DFT results

Crystal & Space group & System & Method & Calculated widest band gap in the vicinity of the Fermi level [eV] & Calculated highest occupied to lowest unoccupied eigenvalue gap [eV] \\
\hline
YInAlN3 & P21 & - & DSH & 3.633 & 3.633 \\
Na2CdGe2S6 & Cc & In substituting for Cd, 1 in 4 & DFT-HSE06 & 3.081 & 0.000 \\